DFT results

aqueous [In(C5H5N)(H2O)5]³⁺, octahedral, singlet, ligand bound by 1 ring N; ligand, in any protonation state: pyridine
functional: B3LYP-D4/C-PCM with no outer waters
In–N(ring) bond length: 2.192 angstrom
distance from In to the nearest coordinated water oxygen: 2.214 angstrom
longest In–O(H2O) bond: 2.221 angstrom